Simulation summary

rhombohedral SrAgTiTaO$_{6}$ [R3, rhombohedral] was studied in DFT-r2SCAN, where its density equals 7.14 g cm⁻³, its energy above the convex hull of competing phases equals 36 meV per atom and its E$_{coh}$ per atom equals 6.27 eV per atom.
Within DFT-r2SCAN, orthorhombic MnMoO$_{4}$ [Cmcm, orthorhombic] is found to have a density of 4.30 g cm⁻³, an energy above the convex hull of competing phases of 25 meV per atom and an E$_{coh}$ per atom of 5.50 eV per atom. Experiment gives MnMoO4 (monoclinic, C2/m) a density of 4.05 g/cm³ (298 K).
tetragonal Pd$_{3}$Cu$_{21}$Ag$_{2}$Au$_{10}$ [P4/mmm, tetragonal] was studied in DFT-r2SCAN, where its density equals 12.82 g cm⁻³, its energy above the convex hull of competing phases equals 18 meV per atom, its E$_{coh}$ per atom equals 3.78 eV per atom and its density of states at the Fermi level equals 0.25 per eV per atom.
Within DFT-r2SCAN, monoclinic YMnFeO$_{4}$ [C2/m, monoclinic] is found to have a density of 4.97 g cm⁻³ and an E$_{coh}$ per atom of 5.89 eV per atom.
Within r2SCAN+rVV10, monoclinic Cs$_{8}$(SH)$_{4}$(SeH)$_{3}$F [Pm, monoclinic] is found to have a density of 3.84 g cm⁻³, an energy above the convex hull of competing phases of 38 meV per atom and an E$_{coh}$ per atom of 2.98 eV per atom.
monoclinic Ba$_{5}$Ta$_{4}$O$_{14}$ [C2/m, monoclinic] was studied in DFT-r2SCAN, where its density equals 7.61 g cm⁻³, its energy above the convex hull of competing phases equals 60 meV per atom, its E$_{coh}$ per atom equals 6.74 eV per atom and its density of states at the Fermi level equals 0.30 per eV per atom.
Within r2SCAN+rVV10, monoclinic Pb$_{2}$AcIBrF$_{5}$ [C2, monoclinic] is found to have a density of 7.86 g cm⁻³ and an E$_{coh}$ per atom of 4.62 eV per atom.
SrRhPtSi [Cmcm] was studied in DFT-r2SCAN, where its density equals 8.88 g cm⁻³, its E$_{coh}$ per atom equals 5.46 eV per atom and its density of states at the Fermi level equals 0.297 per eV per atom.
Within DFT-r2SCAN, tetragonal CsSc$_{4}$Ir$_{12}$Be$_{2}$Ge$_{2}$ [I4/mmm, tetragonal] is found to have a density of 13.00 g cm⁻³, an energy above the convex hull of competing phases of 177 meV per atom, an E$_{coh}$ per atom of 6.14 eV per atom and a density of states at the Fermi level of 0.42 per eV per atom.
rhombohedral YScSeS [R3m, rhombohedral] was studied in DFT-r2SCAN, where its density equals 4.88 g cm⁻³, its energy above the convex hull of competing phases equals 11 meV per atom, its E$_{coh}$ per atom equals 5.48 eV per atom and its density of states at the Fermi level equals 0.12 per eV per atom.
tetragonal Mg$_{3}$Pt$_{6}$HgGa$_{2}$ [P4/mmm, tetragonal] was studied in DFT-r2SCAN, where its density equals 14.19 g cm⁻³, its energy above the convex hull of competing phases equals 22 meV per atom, its E$_{coh}$ per atom equals 4.51 eV per atom and its density of states at the Fermi level equals 0.19 per eV per atom.
GdVO4 [I41/amd] was studied in DFT-r2SCAN, where its density equals 5.48 g cm⁻³, its energy above the convex hull of competing phases equals -211 meV per atom and its E$_{coh}$ per atom equals 6.59 eV per atom. When it is measured, the density is 5.48 g/cm³ (zircon, single crystal).
Within DFT-r2SCAN, LaFeOsSi2 [I-4m2] (no spin) is found to have a density of 8.52 g cm⁻³, an E$_{coh}$ per atom of 5.78 eV per atom and a density of states at the Fermi level of 0.503 per eV per atom.
Within DFT-r2SCAN, tetragonal BeAl$_{2}$C$_{2}$ [I-4, tetragonal] is found to have a density of 2.76 g cm⁻³ and an E$_{coh}$ per atom of 5.24 eV per atom.
Within DFT-r2SCAN, hexagonal Rb$_{3}$Bi$_{7}$O$_{9}$Te$_{3}$ [P6$_{3}$, hexagonal] is found to have a density of 5.75 g cm⁻³, an energy above the convex hull of competing phases of 25 meV per atom and an E$_{coh}$ per atom of 3.47 eV per atom.
Within DFT-r2SCAN, Sc17Ti4Ta4C21 [P-1] is found to have a density of 5.25 g cm⁻³, an energy above the convex hull of competing phases of 41 meV per atom, an E$_{coh}$ per atom of 6.78 eV per atom and a density of states at the Fermi level of 0.20 per eV per atom.
Within vdW-DF-cx, rhombohedral GeSe [R3m] is found to have a density of 5.64 g cm⁻³ and an energy above the convex hull of competing phases of -98 meV per atom. As measured, GeSe (Pnma) has a density of 5.6 g/cm³.
Within DFT-r2SCAN, tetragonal Rb$_{2}$PuO$_{4}$ [I4/mmm, tetragonal] is found to have a density of 6.13 g cm⁻³, an energy above the convex hull of competing phases of -58 meV per atom and an E$_{coh}$ per atom of 4.76 eV per atom.
hexagonal Ta$_{3}$VP$_{4}$ [P6$_{3}$/mmc, hexagonal] (spin-unpolarized) was studied in DFT-r2SCAN, where its density equals 9.78 g cm⁻³, its E$_{coh}$ per atom equals 6.23 eV per atom and its density of states at the Fermi level equals 0.376 per eV per atom.
Within DFT-r2SCAN, rhombohedral Ru$_{3}$IrTe$_{8}$ [R-3, rhombohedral] is found to have a density of 9.41 g cm⁻³, an energy above the convex hull of competing phases of 20 meV per atom, an E$_{coh}$ per atom of 4.05 eV per atom and a density of states at the Fermi level of 0.28 per eV per atom.
triclinic Sr$_{16}$PdCr$_{7}$W$_{8}$O$_{48}$ [P-1, triclinic] was studied in r2SCAN+U, where its density equals 6.94 g cm⁻³ and its energy above the convex hull of competing phases equals 51 meV per atom.
Within DFT-r2SCAN, monoclinic MnNi [P2$_{1}$/m, monoclinic] is found to have a density of 7.62 g cm⁻³, an energy above the convex hull of competing phases of 24 meV per atom, an E$_{coh}$ per atom of 4.21 eV per atom and a density of states at the Fermi level of 0.41 per eV per atom.
triclinic Bi$_{8}$Ti$_{16}$O$_{43}$ [P1, triclinic] was studied in DFT-r2SCAN, where its density equals 6.20 g cm⁻³, its energy above the convex hull of competing phases equals 21 meV per atom and its E$_{coh}$ per atom equals 5.94 eV per atom.
Within DFT-r2SCAN, orthorhombic Y$_{2}$NiSn$_{6}$ [Cmmm, orthorhombic] is found to have a density of 7.23 g cm⁻³, an energy above the convex hull of competing phases of -9 meV per atom, an E$_{coh}$ per atom of 4.10 eV per atom and a density of states at the Fermi level of 0.32 per eV per atom.
Within r2SCAN+rVV10, orthorhombic ZnBe$_{3}$Te$_{4}$ [Pmn2$_{1}$, orthorhombic] is found to have a density of 5.27 g cm⁻³, an energy above the convex hull of competing phases of 12 meV per atom and an E$_{coh}$ per atom of 3.39 eV per atom.
cubic Ti$_{4}$Os$_{2}$O [Fd-3m, cubic] was studied in DFT-r2SCAN, where its density equals 10.00 g cm⁻³, its E$_{coh}$ per atom equals 6.58 eV per atom and its density of states at the Fermi level equals 0.585 per eV per atom.
CaCdPd2Sn4O12 [Pmmm] was studied in r2SCAN+rVV10, where its density equals 6.88 g cm⁻³, its energy above the convex hull of competing phases equals 25 meV per atom and its E$_{coh}$ per atom equals 4.80 eV per atom.
Within DFT-r2SCAN, rhombohedral Sr$_{2}$InRuO$_{6}$ [R-3, rhombohedral] is found to have a density of 6.20 g cm⁻³, an energy above the convex hull of competing phases of -14 meV per atom and an E$_{coh}$ per atom of 5.15 eV per atom.
trigonal ZnGaAsTe [P-3m1, trigonal] was studied in r2SCAN+rVV10, where its density equals 5.45 g cm⁻³, its energy above the convex hull of competing phases equals 241 meV per atom, its E$_{coh}$ per atom equals 2.82 eV per atom and its density of states at the Fermi level equals 0.45 per eV per atom.
Within r2SCAN+U, MgNiMnO4 [Imma] is found to have a density of 4.67 g cm⁻³.
Within HSEsol, triclinic Ba$_{24}$AgIn$_{15}$P$_{32}$ [P1, triclinic] (spin-unpolarized) is found to have a density of 4.84 g cm⁻³.
cubic PbSO$_{3}$F$_{4}$ [P2$_{1}$3, cubic] was studied in DFT-r2SCAN, where its density equals 4.50 g cm⁻³, its energy above the convex hull of competing phases equals 168 meV per atom and its E$_{coh}$ per atom equals 3.58 eV per atom.